Task: estimate the r2SCAN result for MoTaTi2Si4 [Pmm2].
Answer: crystallographic density D_x 6.731 g/cm3, avg. NN distance r_NN 2.612 Å, unit-cell parameter a 3.019 Å, b-axis lattice constant 8.114 Å, c-axis lattice parameter 4.884 Å and mean distance between the tantalum site and the 12 closest atoms 2.802 Å

Task: estimate the MACE-MPA-0 (machine-learned potential) result for MoCrN2 [Pmm2].
Answer: B_0 346 GPa

Task: estimate the PBE result for PbCa2Cl6 [P-3m1].
Answer: elastic stiffness coefficient c13 33.64 GPa, elastic stiffness coefficient c33 46.81 GPa and elastic stiffness coefficient c44 22.22 GPa

Task: estimate the PBE result for B2 RuTa [Pm-3m] (remark: without LO-TO splitting).
Answer: highest phonon wavenumber at q = 0 (without LO–TO splitting) 137 cm^-1

Q: What does PBEsol give for NiCo3Si8 [C2/m] (+1.5% biaxial strain in the (100) plane)?
A: The DOS within ~0.4 eV of E_F is 0.276 states/eV per atom, the strain energy is 6.464 meV atom⁻¹ and the mean in-plane stress σ_∥ (positive = tensile) is 5.357 GPa.

Task: estimate the SevenNet-l3i5 (machine-learned potential) result for Al4NiPt2Ir [Pmm2].
Answer: volume per atom 14.0 Å3/atom

Q: What does PBEsol give for Ti2NiS2Se2 [C2/m]?
A: The DOS at E_F is 0.331 states/eV per atom.

Q: What does TPSS give for Ni7Pd2Fe2Mn [Pmm2] (-0.8% uniaxial strain along [010])?
A: The DOS within ~0.4 eV of E_F is 0.708 states/eV per atom, the spin polarization around the Fermi energy is -46.59 % and the largest atomic spin magnetic moment is 3.623 μB.

Task: estimate the PBE result for Ba3B2As4 [P212121] (+2% biaxial strain in the (010) plane, other dimensions held).
Answer: calculated band gap E_g 1.49 eV

Task: estimate the PBEsol result for Cu3Ag2 [R-3m].
Answer: formation enthalpy 0.10 eV atom⁻¹

Q: What does PET-OMat-S+D3(BJ) (machine-learned potential) give for ordered In0.75Ga0.25Se [P3m1] (-3% biaxial strain in the (0001) plane)?
A: The strain energy is 14.42 meV atom⁻¹ and the mean in-plane stress σ_∥ (positive = tensile) is -2.904 GPa.

Task: estimate the PET-OMat-S (machine-learned potential) result for Co8Nb3Ti [P-4m2].
Answer: elastic stiffness coefficient c44 123.6 GPa, Voigt-Reuss-Hill Poisson ratio ν_VRH 0.270, aggregate compressional wave velocity V_P 6.258 km/s, transverse elastic wave velocity in the polycrystal 3.514 km/s and Debye temperature from elastic constants 501.1 K

Experimentally, unstrained RuSrO3 (phase not stated) has a band gap of 0 eV (metallic, no gap).
Q: What does PBEsol give for RuSrO3 [Imma] (-3% biaxial strain in the (001) plane)?
A: The calculated band gap E_g is 0.00 eV.

Task: estimate the GW (G₀W₀@PBE) result for LiFeN [P63mc] (+1.5% uniaxial strain along [0001]).
Answer: calculated band gap E_g 0.48 eV

Q: What does PBEsol give for a free-standing 2D crystal of NiRuI6 (remark: doubtful)?
A: The EA is 5.18 eV.

Task: estimate the LDA result for Al4TeSe2S [P3m1].
Answer: direction-averaged hole mass m_h (harmonic mean) 0.306 m_e